Relaxed structures from a DFT study of the aqueous cleavage of the Ge-H bond of GeH2(GeH3)-H (a cluster model of germanium) by OH⁻ with N(CH3)4⁺; 3 further explicit waters, its parts already together

They can include metastable forms and fragments. Learned potentials proposed many of the starting structures.

The reactants' complex (4 C, 2 Ge, 25 H, 1 N and 4 O atoms, singlet), relaxed in B3LYP-D4 in a continuum of water:
36
pbc="F F F"
Ge 0.079 -2.118 2.609
Ge -1.579 -0.508 3.37
H -1.521 -0.381 4.907
O 2.535 1.854 -2.538
C -1.887 1.365 -2.111
N -1.318 0.29 -1.237
C -0.295 0.884 -0.315
C -0.67 -0.758 -2.09
C -2.416 -0.334 -0.43
O 2.589 -1.634 -0.554
O 2.11 1.471 2.053
O 3.249 0.878 -0.225
H 1.506 -1.576 2.833
H -0.088 -2.423 1.106
H -0.059 -3.443 3.388
H -1.331 0.883 2.76
H -2.999 -0.965 2.98
H 1.968 1.173 -2.926
H -1.07 1.808 -2.694
H -2.355 2.123 -1.472
H -2.631 0.915 -2.778
H 0.495 1.34 -0.921
H 0.118 0.083 0.306
H -0.786 1.636 0.312
H -1.427 -1.177 -2.763
H 0.137 -0.288 -2.665
H -0.265 -1.537 -1.435
H -3.155 -0.76 -1.119
H -1.981 -1.118 0.199
H -2.874 0.442 0.193
H 1.731 -1.729 -0.117
H 2.846 -0.66 -0.414
H 1.75 0.633 2.378
H 2.563 1.235 1.173
H 2.821 1.471 -1.638
H 4.211 0.922 -0.126

The products' complex (4 C, 2 Ge, 25 H, 1 N and 4 O atoms, singlet), relaxed in B3LYP-D4 in a continuum of water:
36
pbc="F F F"
Ge 0.319 -3.084 -1.02
Ge -1.535 -1.568 -1.53
H -1.469 1.991 3.346
O -2.321 -1.006 -0.039
C 2.229 0.356 -1.322
N 1.829 1.348 -0.272
C 0.943 2.39 -0.885
C 1.086 0.648 0.826
C 3.056 1.999 0.292
O -2.575 1.576 0.267
O -1.177 -1.776 2.183
O -4.743 -1.882 0.385
H -0.2 -4.493 -0.648
H 1.271 -3.248 -2.228
H 1.163 -2.578 0.17
H -1.018 -0.345 -2.337
H -2.577 -2.307 -2.418
H -1.599 -1.479 1.31
H 2.785 0.884 -2.105
H 2.858 -0.411 -0.855
H 1.322 -0.095 -1.736
H 0.053 1.894 -1.288
H 1.5 2.892 -1.685
H 0.66 3.108 -0.107
H 0.81 1.389 1.585
H 0.189 0.187 0.402
H 1.74 -0.118 1.257
H 2.747 2.721 1.057
H 3.586 2.508 -0.522
H 3.69 1.221 0.733
H -2.46 0.578 0.138
H -2.171 1.757 1.128
H -0.249 -1.934 1.958
H -1.289 1.27 3.176
H -4.658 -2.827 0.574
H -3.795 -1.567 0.208

An intermediate (4 C, 2 Ge, 25 H, 1 N and 4 O atoms, singlet), relaxed in B3LYP-D4 in a continuum of water:
36
pbc="F F F"
Ge -1.021 -3.412 0.093
Ge -2.69 -1.751 -0.554
H -2.145 1.744 -0.557
O -2.588 -0.321 0.572
C 0.623 -0.116 -1.988
N 1.652 0.277 -0.971
C 2.858 -0.6 -1.116
C 1.079 0.116 0.405
C 2.042 1.708 -1.183
O -1.277 -0.547 2.893
O -0.892 3.32 0.848
O -0.181 2.01 3.218
H 0.258 -3.288 -0.758
H -1.595 -4.832 -0.097
H -0.635 -3.237 1.576
H -4.124 -2.306 -0.397
H -2.497 -1.215 -1.987
H -2.386 0.565 0.074
H 1.056 0.012 -2.987
H 0.35 -1.163 -1.818
H -0.254 0.53 -1.86
H 2.55 -1.641 -0.961
H 3.598 -0.303 -0.363
H 3.266 -0.468 -2.126
H 0.184 0.741 0.484
H 0.82 -0.938 0.554
H 1.832 0.43 1.136
H 2.453 1.81 -2.194
H 1.148 2.332 -1.067
H 2.796 1.979 -0.434
H -0.615 -1.242 2.758
H -1.754 -0.483 2.019
H -1.421 2.671 0.265
H -1.51 4.046 1.022
H -0.438 2.472 2.388
H -0.539 1.1 3.114
